Formula; Symmetry; Case; Method; Remark; Result
wurtzite GaN; P63mc, #186; magnesium-iron pair (Mg_Ga–Fe_Ga), charge 0, spin 2, about Cs symmetry, nucleus: Ga with 4 N at 1.94 to 1.97 Å, 3.2 Å from the atom with the most spin, mean of 2 alike; r2SCAN on HSE06 geometries; "the isotropic part lacks core polarization; in a test radical the isotropic part was over 25% off the all-electron value"; "⁶⁹Ga isotropic hyperfine coupling 12.0 MHz; axial hyperfine coupling constant b of ⁶⁹Ga (with A∥ = a + 2b) 1.21 MHz"
near-interface O interstitial at Al2O3 on GaN(0001); -; 0.1 Å into the amorphous Al2O3 from interface 2, the N face, (000-1), of GaN against Al2O3, bonded to 3 Al at charge 0, bonded to 3 Al at charge -2, Fermi level at the VBM of GaN, against O2 molecules; HISS; "one site in one model; includes a wider rearrangement of the stack; the defect moves or rebonds away from this site; not converged with the cell's size; its depth differs with its charge; not checked against measurements"; "E_f (q = -1) 2.92 eV; E_f (q = -2) 4.30 eV"
low-density amorphous InGaZnO4 (5.53 g/cm³); -; "O atom (bonded to 1 In, 1 Ga and 1 Zn; 3.83 Å from the defect) at interstitial H (charge +1; as a hydroxyl; nearest metals In at 2.5 Å, In at 2.6 Å, Ga at 2.9 Å, In at 3.2 Å and In at 3.5 Å)"; LAK on r2SCAN geometries; "such values missed their lab check; a learned potential made the glass"; electric quadrupole coupling constant C_Q of the O-17 nucleus 5.12 MHz
gaseous IrF(CO)3; -; name: tricarbonylfluoroiridium; CCSD(T)//ωB97X-D3(BJ); not checked against measurements; "vertical IE 9.31 eV; adiabatic IP 9.17 eV; vertical electron affinity EA_v 1.08 eV; adiabatic electron affinity Eea 1.34 eV; vertical electron detachment energy of the anion 1.43 eV"